With r2SCAN, we obtain for an O atom (bonded to 1 In, 1 Ga and 1 Zn; 3.22 Å from the defect) at interstitial H (charge -1; as H on metal; nearest metals Zn at 1.6 Å, Zn at 1.7 Å, Zn at 2.5 Å, Zn at 2.9 Å and Zn at 3.1 Å) in low-density a-InGaZnO4 model with ρ = 5.53 g·cm⁻³ (remark: not checked against measurements; a learned potential made the glass; usually not the lowest form at this charge; includes a lasting rearrangement of the glass; without the cell's charged background, about 0.2 eV higher per unit of positive charge; with the core hole its sign may differ) an initial-state contribution to the O 1s binding energy shift from the average over O atoms in the defect-free film of -0.44 eV and a change in the atom's initial-state O 1s binding energy on introducing the defect of -0.15 eV.